When HfTi5Nb2N8 [I4/mmm] is calculated with WC, the density of states within about 0.4 eV of the Fermi level is 0.452 states/eV per atom.
We ran GGA-PBEsol on Ge₁₀SiC [Cm] and found that its density of states within about 0.4 eV of the Fermi level is 0.115 states/eV per atom.